The reaction H2O(g) → OH* + H* (dissociative adsorption; OH goes to the Sn atom and H to the Ge atom) at neighbouring atoms of two dimers in one row (bare Ge and bare Sn) on bare germanium (001) wafer surface, 2×1 reconstructed (2.56 nm² cell) was studied in transition-state theory on r²SCAN+rVV10 (remark: this method missed its lab check on barriers), where its log10(rate/s⁻¹) per free site from the gas at 1 Torr, 300 °C equals 0.9, its log10(rate/s⁻¹) per free site from the gas at 1 Torr, 400 °C equals 1.1, its log10(rate/s⁻¹) per free site from the gas at 1 Torr, 500 °C equals 1.2, its log10 of the surface reaction rate constant in s⁻¹, starting from the adsorbed state, at 300 °C equals 5.4, its log10 of the surface reaction rate constant in s⁻¹, starting from the adsorbed state, at 400 °C equals 6.4 and its log10 of the surface reaction rate constant in s⁻¹, starting from the adsorbed state, at 500 °C equals 7.1.

A Ga atom (bonded to 5 O at 1.84 to 1.99 Å) in amorphous indium gallium oxide with an atomic In:Ga ratio of 1:5 (defect-free, quenched sample 7) was studied in HSE06 on r²SCAN geometries (remark: such values missed their lab check; a learned potential made the glass), where its C_Q (e²qQ/h) of ⁷¹Ga equals -10.9 MHz.

Within HISS, a complex of a sulfur substitutional on carbon and a nitrogen interstitial defect in 4H-SiC (on the hexagonal site of C, net spin 0 μB at charge +1 and 1 μB at charge 0, in a metastable form at charge 0) (remark: one charge is never the lowest (negative U); such values missed their lab check) is found to have a relaxation energy in charge state +1, from the equilibrium geometry of charge state 0 of 0.76 eV, a Huang–Rhys S of the final charge state +1 after a vertical transition at the geometry of charge state 0 of 12, an energy of the effective phonon mode at charge +1, 1D configuration coordinate for the +1/0 transition of 58 meV, an energy of the effective phonon mode at charge 0, 1D configuration coordinate for the +1/0 transition of 49 meV and a full width at half maximum of the emission band at 0 K for hole capture at charge 0 of 0.54 eV.

Within r²SCAN, an extra S atom in amorphous Ta4N5 (in one cell, at the highest saddle of the easiest endless path, with nearby atoms N 1.96, Ta 2.40, Ta 2.46, Ta 2.47, Ta 2.76 Å away, without zero-point energy) (remark: not checked against measurements; for H in metallic glasses such barriers are mostly above the measured ones; a learned potential made the glass) is found to have an overall activation barrier per atom for permeation from triplet S2 in the gas phase of 2.49 eV.

Within HISS, defect complex of an oxygen vacancy and an added hydrogen atom near the a-La2O3/a-SiO2 heterointerface (1.8 Å into the amorphous La2O3 from interface 1) (remark: one site in one model; not checked against measurements) is found to have a binding energy of H relative to a free H atom (positive if bound), charge state 0 before and after binding of 3.62 eV and a binding energy Eb referenced to an isolated H atom, positive for a bound state, for the Fermi level at the conduction band minimum of amorphous La2O3 of 4.07 eV.

Within B2GP-PLYP-D3(BJ)//ωB97X-D3(BJ), gas-phase DEA of Mo(CO)(NH3) to CO + Mo(NH3)⁻, the anion being a loosely bound complex of its pieces (remark: not checked against measurements) is found to have a 0 K thermochemical threshold energy of 0.84 eV.

Within ωB97M-V/C-PCM//B3LYP-D4 with no outer waters and a literature proton hydration energy, the aqueous half-reaction [VOF(OH)(H2O)3]⁺ + e⁻ ⇌ [VOF(OH)(H2O)3] (remark: the same calculation in ωB97M-V/SMD missed its lab check) is found to have a standard half-cell reduction potential versus SHE of 1.36 V.

Within PBEsol + Landauer transport, Mg at the Σ11 (113) symmetric tilt boundary about [1-10] in fcc Al (substituting for Al, 2.52 solute atoms per nm²) (remark: the same calculation in r2SCAN missed its lab check on pure metals' clean boundaries; may not be converged) is found to have an excess specific resistance relative to the clean boundary of 0.046 fΩ m², a Sharvin-corrected specific resistance of 0.336 fΩ m², an average reflection probability R of 33.8 % and a Landauer conductance per unit area of 1.004 ×10¹⁵ S/m².

A complex of a germanium substitutional on aluminum and a zirconium substitutional on aluminum in wurtzite AlN (charge +1, spin 1/2, about Cs symmetry, nucleus: N with 3 Al at 1.84 to 1.88 Å and 1 Zr at 2.14 Å, 2.14 Å from the atom with the most spin) was studied in r²SCAN on HSE06 geometries (remark: this charge is never the stable one; in a test radical the isotropic part was over 25% off the all-electron value), where its ¹⁴N Fermi contact hyperfine constant equals 3.60 MHz and its ¹⁴N anisotropic hyperfine constant b (A∥ = a + 2b) equals 1.98 MHz.

A rhenium substitutional on scandium in C-type Sc2O3 (on the 8a site with 6 O neighbours at a mean 2.12 Å, with the pure elements as reservoirs) was studied in rev-vdW-DF2 with HSE06 band edges (remark: not checked against measurements), where its defect formation energy at mid-gap equals 6.81 eV and its favoured charge state with the Fermi energy at the middle of the band gap equals 1 e.

a parallel bilayer of GaSe-type AlSe on HfSe2 midway between AbC AbbA and AbC BccB stacking (sites lettered from the bottom, anions in capitals, strained to a common lattice) was studied in optB86b-vdW (remark: not checked against measurements; sensitive to the choice of valence shells), where its energy relative to AbC AbbA stacking equals 22.05 meV per unit cell and its interlayer spacing d (between the facing atomic planes) equals 3.279 Å.

A complex of a hafnium substitutional on silicon and a lithium interstitial defect in α-quartz SiO2 (charge 0, spin 1/2, about C2 symmetry, nucleus: O with 2 Si at 1.62 to 1.63 Å, 3.49 Å from the atom with the most spin, mean of 2 alike) was studied in DD-PBE0 on HSE06 geometries (remark: this charge is never the stable one), where its ¹⁷O isotropic hyperfine coupling constant equals -4.29 MHz, its anisotropic ¹⁷O hyperfine coupling constant b (A∥ = a + 2b) equals -0.71 MHz, its CQ(¹⁷O) equals -5.57 MHz and its ∫(ρ↑ − ρ↓) dV over the atom's Voronoi cell equals 0.010 electrons.

Within optB88-vdW//rev-vdW-DF2, the reaction Sc(acac)3(g) + 1/3 Si3H8(g) → ScSi(s) + 9/4 CH3C(O)CHCCH2(g) + 15/4 CO(g) + 61/12 H2(g) (acac: acetylacetonate) (remark: this method missed its lab check, putting depositions too far uphill) is found to have an electronic contribution to the reaction energy of 14.63 eV, a ΔG at 200 °C with each gas at 1 bar of 6.46 eV, a ΔG at 300 °C with each gas at 1 bar of 5.02 eV and a ΔG at 400 °C with each gas at 1 bar of 3.59 eV.

An In atom (bonded to 6 O at 2.09 to 2.31 Å) in amorphous indium zinc oxide with an atomic In:Zn ratio of 1:1 (defect-free, quenched sample 7) was studied in r²SCAN (remark: such values missed their lab check, which had only other elements; a learned potential made the glass), where its ¹¹⁵In NQCC (C_Q) equals 134 MHz and its quadrupole asymmetry parameter η equals 0.47.

Within r²SCAN ΔSCF on HSE06 geometries, a Hf atom (bonded to 6 O at 1.92 to 2.71 Å and 1 Si at 2.60 Å; 2.2 Å from the defect's centre; 1.2 Å into the orthorhombic Hf0.5Zr0.5O2 from the interface) at an O vacancy (charge -2; 0.4 Å into the orthorhombic Hf0.5Zr0.5O2 from the interface) in a stack of orthorhombic Hf0.5Zr0.5O2(100) film on an amorphous SiO2 substrate (remark: atoms' shifts narrowly missed their lab check; one small model of the interface; the alloy is an ordered stand-in; the frozen core made Hf's shifts 21% too large in test molecules) is found to have a Hf 4f core-level binding-energy shift relative to the mean line inside the defect-free orthorhombic Hf0.5Zr0.5O2 of -1.73 eV.

An ordered monolayer of the carboxylic acid C12H22O2 (R-COOH → RCOO* + ½ H2, R = undec-10-enyl) on bare (110)-oriented molybdenum surface (3.58 molecules per nm², 1 per cell) was studied in BEEF-vdW on rev-vdW-DF2 geometries (remark: not checked against measurements), where its work function of the bare surface equals 4.79 eV.

Within RPBE//r²SCAN+rVV10, the etch step (*N)2SiF2 + H(g) → (*N)SiF2• + *NH (H• breaking the Si-N back bond, from the N side; once the site has reacted with 1 HF) on amorphous Si3N4 with 4.3 × 10¹⁴ F/cm² and 4.3 × 10¹⁴ NH/cm² (at a site with one Si that starts bonded to F at 1.58, F at 1.58, N at 1.72 and N at 1.74 Å, whose 1.74 Å bond breaks, 1.16 nm² cell) (remark: not checked against measurements; its edge-sharing tetrahedra may be unusually reactive; one patch of a glass that a learned potential made; one site of one small amorphous model; the surface is metastable, as it has a lower form) is found to have an E(product) − E(separated reactants) of -0.55 eV.

Within harmonic transition-state theory on rev-vdW-DF2, the reaction RuCl2(CO)3* → RuCl2(CO)2* + CO* on Ru(0001) precovered with 7.9 CO per nm² (1.02 nm² cell) (remark: this method missed its lab check on clean surfaces' barriers; may be too fast, as any rise to the separated fragments isn't counted) is found to have a decadic logarithm of the forward rate coefficient in s⁻¹ at 200 °C of 8.6, a decadic logarithm of the forward rate coefficient in s⁻¹ at 300 °C of 9.3, a decadic logarithm of the forward rate coefficient in s⁻¹ at 400 °C of 9.8 and a log10 of the reactive sticking coefficient at 300 °C, neglecting site blocking by the layer of 0.0.

A complex of substitutional tin and a carbon self-interstitial in cubic diamond (C) (charge +1, Cs symmetry, local vibrational mode: the 2nd highest of 4 found about its light atoms) was studied in PBEsol at r²SCAN's lattice (remark: the defect has a further local mode, which wasn't calculated), where its mode frequency (harmonic) equals 1669 cm^-1.

Within r²SCAN+rVV10, AbC CaB-stacked ZrSSe on SnSe2, with ZrSSe ordered Se-Zr-S from the bottom (sites lettered from the bottom, anions in capitals, strained to a common lattice) (remark: not checked against measurements) is found to have an energy difference ΔE from the AbC AbC configuration of 81.00 meV per unit cell, an interlayer spacing d (between the facing atomic planes) of 3.761 Å and a change in electrostatic potential from the bottom vacuum to the top vacuum of -20.2 mV.

Ni(CO)3* dissociation to Ni(CO)2* + CO* on NiAl(100)-Al was studied in r²SCAN+rVV10//rev-vdW-DF2 (remark: this method puts whole depositions too far uphill), where its reaction energy with each species adsorbed separately equals -1.73 eV.

Within r²SCAN+rVV10, a single Al adatom on Ta(110) under 1.5% of biaxial compression (remark: this method missed its lab check on metal adatoms) is found to have an adatom adsorption energy, E_ads = E(slab+atom) − E(slab) − E(atom) of -4.015 eV.

Within PBEsol ΔSCF on r²SCAN geometries, Sc on Mg's site next to interstitial H in MgO [Fm-3m] (charge 0, atom: Sc with 1 H at 1.72 Å and 6 O at 2.17 to 2.19 Å, part of the defect) (remark: such values missed their lab check, which had only other elements) is found to have a Sc 2p BE shift referenced to the scandium-on-magnesium defect with charge +1 of -1.47 eV.

Within r²SCAN, Cl_O in amorphous In-Ga-Zn-O (In:Ga:Zn = 1:4:1) (at an O site originally bonded to Ga at 1.83 Å, Ga at 1.92 Å, Ga at 2.15 Å) (remark: a learned potential made the glass; not checked against measurements; one site in one model) is found to have a Fermi level, counted upwards from the conduction band minimum, at which the ion takes two electrons and parts into a neutral O vacancy and a distant ion (charge +1) of 0.69 eV.

An O atom (bonded to 3 In and 1 Ga at 1.98 to 2.32 Å) in amorphous In-Ga-Zn oxide (In:Ga:Zn = 2:1:1) (defect-free, quenched sample 8) was studied in r²SCAN (remark: such values missed their lab check; a learned potential made the glass), where its oxygen-17 quadrupolar coupling C_Q equals 2.00 MHz and its quadrupole asymmetry parameter η equals 0.78.

Within r²SCAN, an O atom (bonded to 1 In and 3 Zn; to 1 In and 2 Zn without the defect; 3.73 Å from the defect) at an O vacancy with two H 4.3 Å away (charge 0; as two H on metals; the missing O was bonded to 4 In; the metals nearest to the vacant site are In at 2.2 Å, In at 2.7 Å, In at 2.7 Å, In at 2.9 Å and Zn at 3.0 Å) in amorphous In-Zn oxide (In:Zn = 1:2) (remark: not checked against measurements; a learned potential made the glass; includes a lasting rearrangement of the glass; with the core hole its sign may differ) is found to have an initial-state ΔBE(O 1s) vs. the O mean in the defect-free film of 0.28 eV and an O 1s binding energy shift in the initial-state approximation, relative to the same atom without the defect of 0.23 eV.

Within HSE, an interstitial H atom near the interface of In0.5Ga0.5As strained in-plane to InP(001) (3.1 Å into the In0.5Ga0.5As from interface 1, bonded to 1 As at charge +1, bonded to 1 Ga at charge -1, Fermi level at the VBM of In0.5Ga0.5As, against H2 molecules) (remark: one site in one model; not checked against measurements) is found to have a ΔHf (q = +1) of 0.61 eV and a ΔHf (q = 0) of 1.71 eV.

Within RPBE on r²SCAN geometries, the recoil ejection of O from the surface of monolayer of MoS2, then modified (S replaced by 2 O: 2.9 per nm²) (kick along the outward normal to the O atom, which has 1 O-Mo bond to the surface and is outermost, 1.40 nm² cell at 0 K) (remark: not checked against measurements) is found to have a frozen-geometry removal energy E_rem of neutral O of 6.40 eV.

Sc substituting for Hf near the a-HfO2/a-InGaZn4O7 interface (0.7 Å into the amorphous HfO2 from interface 1, at a site bonded to 5 O, Fermi level at the VBM of amorphous InGaZn4O7, against hcp Sc and hcp Hf) was studied in HISS (remark: one site in one model; a hybrid's energy for a metal is a doubtful reference; not checked against measurements), where its ΔHf (q = +1) equals -0.19 eV, its ΔHf (q = 0) equals 1.96 eV and its ΔHf (q = -1) equals 3.91 eV.

Within r²SCAN+rVV10 on rescaled rev-vdW-DF2 geometries, subsurface interstitial H under the Rh(110) surface (1.6 H atoms/nm², most stable site 2.15 to 4.3 Å deep) is found to have an incorporation energy of H with μ_H = ½ E(H2) (gas-phase molecule, negative if exothermic) of 0.30 eV.

Within r²SCAN+rVV10//rev-vdW-DF2, CH3 adsorbed on the Cp-precovered, Al/Sc-terminated Al3Sc(111) surface (3.0 Cp/nm²) (2.03 nm² cell) (remark: the same calculation in rev-vdW-DF2 missed its lab check on clean surfaces; the surface itself rearranges; may include a further rebuilding of the surface) is found to have an E_ads (negative if bound) of -1.89 eV.

Within r²SCAN ΔSCF, a complex of a fluorine substitutional on nitrogen and an indium substitutional on gallium in wurtzite GaN [P63mc] (charge +2, atom: In with 3 N at 2.06 to 2.07 Å and 1 F at 2.27 Å, part of the defect) (remark: such values missed their lab check, which had only other elements) is found to have an In 3d BE shift referenced to the indium-on-gallium defect with charge 0 of 1.56 eV, an initial-state contribution to the In 3d core-level shift relative to substitutional In on the Ga site in charge state 0 of 1.50 eV and an In 3d XPS shift due to final-state effects (referenced to indium substituting for gallium in the 0 charge state) of 0.06 eV.